S substituting for Ru at the coincidence interface of RuAl(110) with O-terminated α-quartz SiO2(0001), substituting for Ru 0.2 Å from the interface plane, one solute atom per 1.26 nm², matched at 10:6 surface cells, rotated by 0°, SiO2 strained by 1.1% and -1%; r2SCAN (remark: not checked against measurements; an idealized interface, with no sites tried inside the SiO2; the partner has distorted; may not be fully relaxed; the host has moments that may be an artifact; the interface was relaxed in a higher electronic state; the solute relaxes over 1 Å off that site); segregation energy from a substitutional site in bulk RuAl (negative if bound) -3.76 eV
Al in place of Ru at the Σ = 7 (321) symmetric tilt grain boundary (tilt axis [-111]) in CsCl-type RuAl, in place of an ruthenium atom 2.9 Å from the boundary plane, one antisite atom per 1.00 nm²; r2SCAN (remark: not checked against measurements); segregation energy from a substitutional site in bulk RuAl (negative if bound) 0.04 eV